formula; symmetry; case; functional; remark; net spin within the atom's Voronoi cell [electrons]
diamond cubic silicon; -; Cd interstitial, charge +1, spin 1/2, about Td symmetry, nucleus: Si with 4 Si at 2.35 to 2.36 Å, 4.55 Å from the atom with the most spin, mean of 12 alike; DD-PBE0 on HSE06 geometries; "this charge is never the stable one; probably depends on the cell's size"; 0.010
4H-SiC; P63mc; B on C's site next to B on C's site, 4H polytype, charge -1, spin 1/2, on the quasi-cubic site of C and the quasi-cubic site of C, about Cs symmetry, nucleus: Si with 3 C at 1.89 to 1.91 Å and 1 B at 1.92 Å, 1.92 Å from the atom with the most spin, mean of 2 alike; DD-PBE0 on HSE06 geometries; -; 0.002